| Formula | Functional | D(E) averaged from about 0.2 eV below to about 0.2 eV above EF [states/eV per atom] |
|---|---|---|
| rutile-type MoO2 | rev-vdW-DF2 | 0.342 |